hydroxylated anatase TiO₂(001) at a terminal OH coverage of 4.7 nm⁻², surface O atom (bonded to H and Ti, and to Zr of the adsorbate; 0.4 Å above the adsorbate-free surface's top heavy atom) beside intact adsorbed ZrCl4, adsorbate coverage of 0.78 per nm²
functional: PBEsol ΔSCF on r2SCAN+rVV10 geometries
remark: its lab check passed, but had no case like this; the real surface's full reconstruction is left out
O 1s core ionization energy (relative to the vacuum level of the surface with no adsorbate, calibrated using one experimental peak): 537.26 eV
O 1s BE shift from the substrate signal: 1.58 eV

Ge(100)-(2×1):H,OH with one of each on every dimer and all OH along the same edge of the row, surface O atom (bonded to Ge, and to Zr of the adsorbate; 0.1 Å above the adsorbate-free surface's top heavy atom) beside the adsorbed product of the step O-H* + ZrCl4 → O-ZrCl3* + HCl, adsorbate coverage of 0.78 per nm²
functional: PBEsol ΔSCF on r2SCAN+rVV10 geometries
remark: its lab check passed, but had no case like this; the product may have lower forms
O 1s core ionization energy (relative to the vacuum level of the surface with no adsorbate, calibrated using one experimental peak): 535.23 eV

hydroxylated (0001) surface of α-Al₂O₃ with OH coverages of 5.1 nm⁻² (terminal) and 5.1 nm⁻² (bridging), surface O atom (bonded to 3 Al; accepting an H bond from N; 2.4 Å below the adsorbate-free surface's top heavy atom) beside reacted NH3 (turned into NH4 (with H from the slab, with no bond to the surface)), adsorbate coverage of 0.73 per nm²
functional: HSE06 ΔSCF on r2SCAN+rVV10 geometries
remark: other products may be lower
O 1s core ionization energy (relative to the vacuum level of the surface with no adsorbate, calibrated using one experimental peak): 536.04 eV
O 1s BE shift from the substrate signal: -0.45 eV

hydroxylated monoclinic ZrO2(-111), with 4.5 bridging OH per nm², O atom (bonded to C and Si; one of 3 alike) of intact adsorbed (3-aminopropyl)triethoxysilane, coverage 0.75 per nm²
functional: HSE06 ΔSCF on r2SCAN+rVV10 geometries
remark: its lab check passed, but had no case like this; a bond of the surface opens
O 1s core ionization energy (relative to the vacuum level of the surface with no adsorbate, calibrated using one experimental peak): 537.61 eV
O 1s BE shift from the substrate signal: 2.98 eV

sandwich of non-crystalline HfO₂ between TaN(001) slabs (oxygen content raised by 4.8 atoms per nm²), O atom (bonded to 1 Si at 1.64 Å and 2 Hf at 2.08 to 2.20 Å; bonded to the added Si; 4.3 Å into the amorphous HfO2 from the electrode's outer plane) at Si on Hf's site (3.0 Å into the amorphous HfO2 from the electrode's outer plane) in a stack
functional: PBEsol ΔSCF on r2SCAN geometries
remark: atoms' shifts narrowly missed their lab check; one small model of the interface; the stack has a lower, rebuilt form; includes a wider rearrangement of the stack; the oxide's binding energies are probably too high
O 1s CEBE (zero at E_F, scale calibrated to one measured line): 531.86 eV

pair of Pt(111) electrodes separated by amorphous Al₂O₃, O atom (bonded to 2 Al at 1.74 to 1.75 Å and 1 Pt at 2.07 Å; 1.9 Å into the amorphous Al2O3 from the electrode's outer plane) in a stack
functional: r2SCAN ΔSCF
remark: atoms' shifts narrowly missed their lab check; one small model of the interface; the oxide's binding energies are probably too high
O 1s CEBE (zero at E_F, scale calibrated to one measured line): 529.59 eV

bare Al(111), O atom (in CO; bonded to C) of reacted CO2 (split into O (on Al) and CO (on Al)), coverage 0.91 per nm²
functional: RPBE ΔSCF on r2SCAN+rVV10 geometries
remark: its lab check passed, but had no case like this; other products may be lower
binding energy of the O 1s photoemission line (zero at the Fermi level, calibrated using one measured line): 532.56 eV

(101)-oriented α-cristobalite SiO₂ with a single-silanol surface concentration of 4.9 × 10¹⁴ cm⁻², surface O atom (bonded to Si; 2.8 Å below the adsorbate-free surface's top heavy atom) beside adsorbed atomic F, adsorbate coverage of 0.61 per nm²
functional: r2SCAN ΔSCF on r2SCAN+rVV10 geometries
remark: its lab check passed, but had no case like this; at best metastable, as a reacted form is lower; a bond of the surface opens; less sure, as electrons probably drifted into a level that the hole pulls down; about the mean of a spin-split line
O 1s core ionization energy (relative to the vacuum level of the surface with no adsorbate, calibrated using one experimental peak): 536.83 eV
O 1s BE shift from the substrate signal: -1.15 eV
final-state component of the O 1s CLS (referenced to the substrate line): -1.79 eV

amorphous HfO₂ with 6.7 OH groups/nm², surface O atom (bonded to H and Hf, and to Ti of the adsorbate; 2.0 Å below the adsorbate-free surface's top heavy atom; one of 2 alike) beside intact adsorbed TiF4, adsorbate coverage of 0.84 per nm²
functional: PBEsol ΔSCF on r2SCAN+rVV10 geometries
remark: its lab check passed, but had no case like this; one small patch, and a learned potential made the glass; partly dissociated, with a bond stretched by over 18%; a bond of the surface opens
O 1s core ionization energy (relative to the vacuum level of the surface with no adsorbate, calibrated using one experimental peak): 536.07 eV
O 1s BE shift from the substrate signal: 1.56 eV

clean β-Si₃N₄(0001) slab, O atom (in OH; bonded to H, and to Si of the surface; donating an H bond to N) of reacted HCOOH (split into OH (on Si) and CHO (on N and Si)), adsorbate coverage of 0.67 per nm²
functional: PBEsol ΔSCF on r2SCAN+rVV10 geometries
remark: its lab check passed, but had no case like this; the surface is metastable, as it has a lower form; other products may be lower
O 1s core ionization energy (relative to the vacuum level of the surface with no adsorbate, calibrated using one experimental peak): 537.51 eV

(111) face of TiN with NH filling all positions of the missing next nitrogen layer, O atom (in C9H21O3Ti; bonded to C and Ti; accepting an H bond from N; one of 3 alike) of the adsorbed product of the step N-H* + Ti(OiPr)4 → N-Ti(OiPr)3* + iPrOH, adsorbate coverage of 1.08 per nm²
functional: PBEsol ΔSCF on r2SCAN+rVV10 geometries
remark: its lab check passed, but had no case like this; an idealized termination; the product may have lower forms; the hole is probably overscreened in this small cell
binding energy of the O 1s photoemission line (zero at the Fermi level, calibrated using one measured line): 532.10 eV

bare hexagonal La2O3(0001), surface O atom (bonded to H and 3 La; 0.5 Å above the adsorbate-free surface's top heavy atom) beside reacted H2S (split into SH (on La) and H (on O)), coverage 0.83 per nm²
functional: HSE06 ΔSCF on r2SCAN+rVV10 geometries
remark: its lab check passed, but had no case like this; other products may be lower; a little less sure, as it converged slowly
O 1s core ionization energy (relative to the vacuum level of the surface with no adsorbate, calibrated using one experimental peak): 536.08 eV

amorphous InGaZnO₄ with 6.9 OH groups/nm², O atom (in C4H13N2OTi; bonded to H and Ti; donating an H bond to O) of the adsorbed product of the step O-Ti(NMe2)3* + H2O → O-Ti(NMe2)2(OH)* + HNMe2 (earlier: Ti(NMe2)4 binds at O-H and loses NMe2 as HNMe2), adsorbate coverage of 0.86 per nm²
functional: HSE06 ΔSCF on r2SCAN+rVV10 geometries
remark: its lab check passed, but had no case like this; one small patch, and a learned potential made the glass; the surface is metastable, as it has a lower form; the product may have lower forms
O 1s core ionization energy (relative to the vacuum level of the surface with no adsorbate, calibrated using one experimental peak): 535.46 eV
O 1s BE shift from the substrate signal: 0.93 eV

bare Pd(111), O atom (in O2; bonded to O, and to 2 Pd of the surface) of reacted O3 (split into O2 (on Pd) and O (on Pd)), coverage 0.95 per nm²
functional: PBEsol ΔSCF on r2SCAN+rVV10 geometries
remark: other products may be lower
binding energy of the O 1s photoemission line (zero at the Fermi level, calibrated using one measured line): 531.42 eV

bare Rh(111), O atom (in CO; bonded to C; O-C 1.15 Å) of reacted Cr(CO)6 (split into C4CrO4 (on Rh) and 2 × CO (on Rh)), coverage 1.01 per nm²
functional: r2SCAN ΔSCF on r2SCAN+rVV10 geometries
remark: its lab check passed, but had no case like this; other products may be lower
binding energy of the O 1s photoemission line (zero at the Fermi level, calibrated using one measured line): 532.01 eV

clean Si(111)-(2×2) adatom–rest-atom surface, O atom (in C5H7O2; bonded to C, and to Si of the surface; one of 2 alike) of reacted acetylacetone (enol) (split into C5H7O2 (on Si) and H (on Si)), adsorbate coverage of 0.65 per nm²
functional: r2SCAN ΔSCF on r2SCAN+rVV10 geometries
remark: the real surface's full reconstruction is left out; other products may be lower; less sure, as electrons probably drifted into a level that the hole pulls down
O 1s core ionization energy (relative to the vacuum level of the surface with no adsorbate, calibrated using one experimental peak): 537.64 eV

hydroxylated β-Ga₂O₃(010) at a terminal OH coverage of 5.8 nm⁻² and a bridging OH coverage of 5.8 nm⁻², surface O atom (bonded to Ga, and to W of the adsorbate; 0.3 Å below the adsorbate-free surface's top heavy atom) beside the adsorbed product of the step O-H* + WF6 → O-WF5* + HF, adsorbate coverage of 0.73 per nm²
functional: r2SCAN ΔSCF on r2SCAN+rVV10 geometries
remark: its lab check passed, but had no case like this; the product may have lower forms
O 1s core ionization energy (relative to the vacuum level of the surface with no adsorbate, calibrated using one experimental peak): 536.96 eV
O 1s BE shift from the substrate signal: 1.22 eV
O 1s core-level shift excluding final-state screening, relative to the same line of the substrate: 1.25 eV
final-state component of the O 1s CLS (referenced to the substrate line): -0.03 eV

amorphous Ta₂O₅ with 4.7 OH groups/nm², surface O atom (bonded to 2 H and Ta; donating an H bond to Cl; 2.0 Å below the adsorbate-free surface's top heavy atom) beside reacted HCl (split into Cl (on Ta) and H (on O)), adsorbate coverage of 0.79 per nm²
functional: r2SCAN ΔSCF on r2SCAN+rVV10 geometries
remark: its lab check passed, but had no case like this; one small patch, and a learned potential made the glass; the surface is metastable, as it has a lower form; other products may be lower
O 1s core ionization energy (relative to the vacuum level of the surface with no adsorbate, calibrated using one experimental peak): 538.77 eV
O 1s BE shift from the substrate signal: 3.54 eV
O 1s core-level shift excluding final-state screening, relative to the same line of the substrate: 1.50 eV
final-state component of the O 1s CLS (referenced to the substrate line): 2.04 eV

bare wurtzite ZnO(10-10), surface O atom (bonded to 3 Zn, and to Al of the adsorbate; 0.1 Å above the adsorbate-free surface's top heavy atom; O-Zn 1.94 to 2.08 Å, O-adsorbate Al 1.88 Å) beside the adsorbed product of the step AlMe2(OiPr) → AlMe(OiPr)* + Me*, coverage 0.75 per nm²
functional: r2SCAN ΔSCF on r2SCAN+rVV10 geometries
remark: its lab check passed, but had no case like this; the product may have lower forms
O 1s core ionization energy (relative to the vacuum level of the surface with no adsorbate, calibrated using one experimental peak): 536.05 eV
O 1s BE shift from the substrate signal: 0.58 eV
O 1s core-level shift excluding final-state screening, relative to the same line of the substrate: 0.37 eV
final-state component of the O 1s CLS (referenced to the substrate line): 0.21 eV

bare Ta(110), O atom (bonded to C, and to 2 Ta of the surface) of intact adsorbed hexafluoroacetylacetone (enol), coverage 0.81 per nm²
functional: PBEsol ΔSCF on r2SCAN+rVV10 geometries
remark: its lab check passed, but had no case like this
binding energy of the O 1s photoemission line (zero at the Fermi level, calibrated using one measured line): 532.07 eV

metal–insulator–metal stack of o-Hf₀.₅Zr₀.₅O₂ with W(001) as both electrodes, O atom (bonded to 2 W at 2.05 to 2.18 Å and 2 Hf at 2.14 to 2.21 Å; 3.9 Å from the defect's centre; 1.6 Å into the orthorhombic Hf0.5Zr0.5O2 from the electrode's outer plane that the polarization points towards) at F on O's site (2.1 Å into the orthorhombic Hf0.5Zr0.5O2 from the electrode's outer plane that the polarization points towards) in a stack
functional: r2SCAN ΔSCF
remark: atoms' shifts narrowly missed their lab check; one small model of the interface; the oxide's binding energies are probably too high
O 1s CEBE (zero at E_F, scale calibrated to one measured line): 531.17 eV

hydroxylated (111)-oriented slab of bixbyite In₂O₃ with 3.4 bridged OH groups per nm², O atom (in C2H6InO3; bonded to C and O) of the adsorbed product of the step O-InMe2* + O3 → O-InMe(CH2-OOOH)* (earlier: InMe3 binds at O-H and loses Me as CH4), adsorbate coverage of 0.56 per nm²
functional: HSE06 ΔSCF on r2SCAN+rVV10 geometries
remark: its lab check passed, but had no case like this; the product may have lower forms; less sure, as electrons probably drifted into a level that the hole pulls down
O 1s core ionization energy (relative to the vacuum level of the surface with no adsorbate, calibrated using one experimental peak): 538.11 eV
O 1s BE shift from the substrate signal: 4.29 eV

bare W(110), O atom (in OH; bonded to H, and to 3 W of the surface) of the adsorbed product of the step H2O → OH* + H* (H2O dissociates at a bond to H), coverage 0.88 per nm²
functional: PBEsol ΔSCF on r2SCAN+rVV10 geometries
remark: its lab check passed, but had no case like this; the product may have lower forms
binding energy of the O 1s photoemission line (zero at the Fermi level, calibrated using one measured line): 532.79 eV

MIM structure with a monoclinic HfO₂(010) dielectric, TiN(001) electrodes and 7.5 × 10¹⁴ cm⁻² of excess O, O atom (bonded to 2 Ti at 1.92 to 1.94 Å and 1 Hf at 2.10 Å; bonded to the added Ti; 2.0 Å into the monoclinic HfO2(010) from the electrode's outer plane) at Ti on Hf's site (2.9 Å into the monoclinic HfO2(010) from the electrode's outer plane) in a stack
functional: LAK ΔSCF on r2SCAN geometries
remark: atoms' shifts narrowly missed their lab check; one small model of the interface; the oxide's binding energies are probably too high
O 1s CEBE (zero at E_F, scale calibrated to one measured line): 529.96 eV